1. CdCl2 (cadmium chloride) (R-3m), neutral vacancy on the Cl sublattice (V_Cl), 48-atom cell, Cd-rich growth conditions: r2SCAN+D3(BJ)-ATM (remark: doubtful: it includes the strain energy of another functional's geometry) defect formation enthalpy ΔHf 1.80 eV
2. ordered W0.5Mo0.5S2 (R3m), neutral vacancy on the W sublattice (V_W), 24-atom supercell, referenced to the pure elements: PET-OMat-S+D3(BJ) (machine-learned potential) defect formation enthalpy ΔHf 6.32 eV
3. Ge2InSbSe5 (P3m1), neutral vacancy on the Se sublattice (V_Se) (site 1 of 5), 36-atom supercell, referenced to the pure elements: rev-vdW-DF2 defect formation enthalpy ΔHf 1.57 eV
4. ordered Si0.875Ge0.125 (Cm), neutral Ge antisite on the Si site (Ge_Si) (site 7 of 7), 32-atom cell, Si-rich growth conditions: optB88-vdW (remark: doubtful: it includes the strain energy of another functional's geometry) defect formation enthalpy ΔHf -0.18 eV
5. PtSSe, neutral S-on-Pt antisite in a sheet, 36-atom cell, from the pure elements: DFT (PBE) (remark: doubtful: it includes the strain energy of another functional's geometry) defect formation enthalpy ΔHf 1.84 eV
6. GaAs (I-4m2), neutral Ga vacancy, under -2% of biaxial strain in the (001) plane, 32-atom cell, As-rich: DFT (PBE) (remark: doubtful) defect formation enthalpy ΔHf 2.39 eV
7. Ba2SrTi3O9 (Pmm2), neutral Ba vacancy, 30-atom cell, from the pure elements: MACE-MPA-0 (machine-learned potential) defect formation enthalpy ΔHf 8.05 eV
8. NaMnAs (P4/nmm), neutral As antisite on the Mn site (As_Mn), 24-atom supercell, referenced to the pure elements: PET-OMat-S (machine-learned potential) defect formation enthalpy ΔHf 1.04 eV
9. Hf2V2GeSi (P4mm), neutral vacancy on the Hf sublattice (v_Hf) (13-fold site), 24-atom supercell, referenced to the pure elements: r2SCAN+SOC (remark: doubtful: it includes the strain energy of another functional's geometry) defect formation enthalpy ΔHf 4.71 eV
10. ScZnInO4 (R3m), neutral Zn-on-In antisite, 28-atom cell, from the pure elements: DFT (PBE) (remark: doubtful: it includes the strain energy of another functional's geometry) defect formation enthalpy ΔHf 2.29 eV
11. Ni (Fm-3m), neutral Ni vacancy, 27-atom cell, from the pure elements: DFT (PBEsol) defect formation enthalpy ΔHf 1.75 eV; vs expt.: Ni (Fm-3m): vacancy formation energy 1.74 eV
12. Ga3AlP3As (R3m), neutral As vacancy, 32-atom cell, from the pure elements: revTPSS (remark: doubtful: it includes the strain energy of another functional's geometry) defect formation enthalpy ΔHf 3.54 eV